When a Ga atom (bonded to 5 O; 3.65 Å from the defect) at an O vacancy holding two H (charge +2; as one H on metal and a hydroxyl; the missing O was bonded to 1 In, 2 Ga and 1 Zn; nearest metals Ga at 1.8 Å, Ga at 2.3 Å, In at 2.4 Å, Zn at 2.8 Å and Ga at 3.4 Å) in amorphous In-Ga-Zn oxide (In:Ga:Zn = 2:3:1) is calculated with r2SCAN (remark: not checked against measurements; a learned potential made the glass; without the cell's charged background, about 0.2 eV higher per unit of positive charge; with the core hole its sign may differ), the Ga 1s BE shift (initial state only) vs. mean Ga BE of the defect-free film is -0.02 eV and the Ga 1s binding energy shift in the initial-state approximation, relative to the same atom without the defect is 0.30 eV.

We ran r2SCAN on a Ga atom (bonded to 4 O; 3.58 Å from the defect) at an O vacancy (charge 0; the missing O was bonded to 1 In, 1 Ga and 1 Zn; nearest metals In at 1.3 Å, Ga at 1.7 Å, Zn at 3.2 Å, In at 3.4 Å and Zn at 3.5 Å) in amorphous oxide with a metal composition of In:Ga:Zn = 1:2:1 (remark: not checked against measurements; a learned potential made the glass; includes a lasting rearrangement of the glass; with the core hole its sign may differ) and found that its Ga 1s BE shift (initial state only) vs. mean Ga BE of the defect-free film is 0.04 eV and its Ga 1s binding energy shift in the initial-state approximation, relative to the same atom without the defect is 0.09 eV.